{"compound": "scheelite erbium orthovanadate", "method": "r2SCAN meta-GGA", "mean longitudinal polar phonon [meV]": 64}
{"compound": "Zr2TiNi4Sb4", "space_group": "I-42m", "method": "r2SCAN meta-GGA", "mean longitudinal polar phonon [meV]": 32}
{"compound": "YNb3S6 (yttrium niobium sulfide)", "space_group": "P6_3/mcm", "method": "r2SCAN meta-GGA", "mean longitudinal polar phonon [meV]": 26}
{"compound": "Ca2Sr2Sb2O", "space_group": "I4/mmm", "method": "r²SCAN+rVV10 and r²SCAN", "mean longitudinal polar phonon [meV]": 28}
{"compound": "Ba2CdWO6", "space_group": "C2/m", "method": "r2SCAN meta-GGA", "mean longitudinal polar phonon [meV]": 59}
{"compound": "indium titanate", "space_group": "Cmcm", "method": "r2SCAN meta-GGA", "mean longitudinal polar phonon [meV]": 69}
{"compound": "Al2S3", "space_group": "R-3c", "method": "r2SCAN meta-GGA", "mean longitudinal polar phonon [meV]": 56}
{"compound": "Sr2GaNbO6 (strontium gallium niobium oxide)", "space_group": "I4/m", "method": "r2SCAN meta-GGA", "mean longitudinal polar phonon [meV]": 74}
{"compound": "BiInO3", "space_group": "Pnma", "method": "r2SCAN meta-GGA", "mean longitudinal polar phonon [meV]": 50}
{"compound": "Th(HSO4)2(SO4)", "space_group": "P-1", "method": "r2SCAN meta-GGA", "mean longitudinal polar phonon [meV]": 57}
{"compound": "Sr3P3N7", "space_group": "P2/c", "method": "r2SCAN meta-GGA", "mean longitudinal polar phonon [meV]": 57}
{"compound": "Ba2CdSe3", "space_group": "Pnma", "method": "r²SCAN+rVV10 and r²SCAN", "mean longitudinal polar phonon [meV]": 21}
{"compound": "WPr3O6Cl3", "space_group": "P6_3/m", "method": "r2SCAN meta-GGA", "mean longitudinal polar phonon [meV]": 51}
{"compound": "BaSrSn intermetallic", "space_group": "Pnma", "method": "r2SCAN meta-GGA", "mean longitudinal polar phonon [meV]": 13}
{"compound": "BaSr4Au2O8", "space_group": "I4/mmm", "method": "r2SCAN meta-GGA", "mean longitudinal polar phonon [meV]": 44}
{"compound": "BaCaZnS3 (barium calcium zinc sulfide)", "space_group": "Cmcm", "method": "r2SCAN meta-GGA", "mean longitudinal polar phonon [meV]": 30}
{"compound": "lithiowodginite (Ta3LiO8)", "method": "r2SCAN meta-GGA", "mean longitudinal polar phonon [meV]": 83}
{"compound": "Ca3AlSb3", "space_group": "Pnma", "method": "r²SCAN+rVV10 and r²SCAN", "mean longitudinal polar phonon [meV]": 25}
{"compound": "Sr6P3N", "space_group": "R-3", "method": "r²SCAN+rVV10 and r²SCAN", "mean longitudinal polar phonon [meV]": 35}
{"compound": "V2Fe3Ge2 (vanadium iron germanide)", "space_group": "R3m", "method": "r2SCAN meta-GGA", "mean longitudinal polar phonon [meV]": 47}
{"compound": "Ga2Mg2SeS4", "space_group": "P-3m1", "method": "r²SCAN+rVV10 and r²SCAN", "mean longitudinal polar phonon [meV]": 39}
{"compound": "ordered In0.25Ga0.75As", "space_group": "P-43m", "method": "r²SCAN+rVV10 and r²SCAN", "mean longitudinal polar phonon [meV]": 33}
{"compound": "NiAs-type magnesium selenide", "space_group": "P6_3/mmc", "method": "r2SCAN meta-GGA", "mean longitudinal polar phonon [meV]": 40}
{"compound": "chalcopyrite ZnSiP2", "space_group": "I-42d", "method": "r2SCAN meta-GGA", "mean longitudinal polar phonon [meV]": 51}
{"compound": "Y4O4Se3", "space_group": "Amm2", "method": "r2SCAN meta-GGA", "mean longitudinal polar phonon [meV]": 35}
{"compound": "WMoSeS3", "space_group": "P-6m2", "method": "r²SCAN+rVV10 and r²SCAN", "mean longitudinal polar phonon [meV]": 39}
{"compound": "Ca4N2S", "space_group": "Cmcm", "method": "r2SCAN meta-GGA", "mean longitudinal polar phonon [meV]": 49}
{"compound": "potassium tetrafluoroscandate", "space_group": "C2/m", "method": "r2SCAN meta-GGA", "mean longitudinal polar phonon [meV]": 46}
{"compound": "Sb5O10P", "space_group": "P2_12_12_1", "method": "r2SCAN meta-GGA", "mean longitudinal polar phonon [meV]": 44}
{"compound": "KSb (potassium antimonide)", "space_group": "P2_1/c", "method": "r²SCAN+rVV10 and r²SCAN", "mean longitudinal polar phonon [meV]": 14}
{"compound": "Zn3BeS4", "space_group": "I-42m", "method": "r2SCAN meta-GGA", "mean longitudinal polar phonon [meV]": 47}
{"compound": "BaAg2Te2 (barium silver telluride)", "space_group": "Pnma", "method": "r²SCAN+rVV10 and r²SCAN", "mean longitudinal polar phonon [meV]": 15}